| Crystal | Symmetry | Case | Functional | Remark | CBM effective mass [m₀] |
|---|---|---|---|---|---|
| YScSi2O7 | C2 | - | DFT (LDA) | - | 1.75 |
| AlScO3 | P3m1 | - | DFT-PBEsol | - | 0.45 |
| Pb3Ti2SnO9 | Pm | - | LDA+U | doubtful | 0.45 |
| ScAl3O6 | Cm | - | mBJ | doubtful | 2.12 |
| BaPbHf2O6 | P4/mmm | under biaxial strain of -2% in the (001) plane | DFT (LDA) | - | 0.76 |
| ordered Sn0.25Si0.75O2 | Immm | under biaxial strain of -1% in the (001) plane | DFT-PBE | - | 0.35 |
| InAl3P2As2 | R3m | -0.75% biaxial strain in the (0001) plane | DFT-PBEsol | - | 0.33 |
| chalcostibite copper antimony disulphide | - | (001) biaxial strain, ε_∥ = +1.6%, ε_⊥ = 0 | DFT-PBE | - | 0.43 |